{"compound": "(1 1 0)-oriented TiRu₂Si surface", "space_group": "Fm-3m, #225", "system": "slab thickness = 14.7 Å", "method": "DFT (r2SCAN)", "work function φ [eV]": 4.33}
{"compound": "(1 0 0)-oriented AuCu₃ surface", "space_group": "I4/mmm, #139", "system": "slab thickness = 3.7 Å", "method": "hybrid DFT (HSE06)", "remark": "doubtful", "work function φ [eV]": 4.73}
{"compound": "In2Se", "system": "(001) film, about 9 Å thick", "method": "DFT-PBEsol", "work function φ [eV]": 4.00}
{"compound": "(1 0 0)-oriented ZrMoSi surface", "space_group": "Pnma, #62", "system": "slab thickness = 10.4 Å", "method": "BLYP", "work function φ [eV]": 2.21}
{"compound": "(0 0 1)-oriented Sc₅Sb₄Te surface", "space_group": "I4/m, #87", "system": "slab thickness = 5.8 Å", "method": "DFT (r2SCAN)", "work function φ [eV]": 3.91}
{"compound": "(1 1 0)-oriented Rh₂AgSi surface", "space_group": "P4/mmm, #123", "system": "slab thickness = 4.0 Å", "method": "r²SCAN+SOC", "work function φ [eV]": 4.74}
{"compound": "(1 1 0)-oriented Nb₅Mo₄Ru surface", "space_group": "P4/mmm, #123", "system": "slab thickness = 9.0 Å", "method": "r²SCAN+SOC", "work function φ [eV]": 4.50}
{"compound": "Cu5Zn6", "space_group": "Immm", "system": "(001) surface, 11.3 Å film", "method": "HSE12s", "work function φ [eV]": 4.44}
{"compound": "In₇GaSe₈", "system": "neutral In vacancy defect (Vac_In) (site 3 of 3) in a sheet, calculated in a cell of 32 atoms", "method": "DFT (r2SCAN)", "remark": "doubtful", "work function φ [eV]": 5.92}
{"compound": "(1 0 0)-oriented Ni₇Si₃ surface", "space_group": "C2/m, #12", "system": "slab thickness = 17.9 Å", "method": "DFT-PBEsol", "work function φ [eV]": 4.79}
{"compound": "(1 1 0)-oriented TiFe₂In surface", "space_group": "P4/mmm, #123", "system": "slab thickness = 8.5 Å", "method": "DFT (LDA)", "work function φ [eV]": 4.67}
{"compound": "(1 0 0)-oriented BaCuGa₃ surface", "space_group": "I4mm, #107", "system": "slab thickness = 8.8 Å", "method": "DFT (r2SCAN)", "work function φ [eV]": 3.35}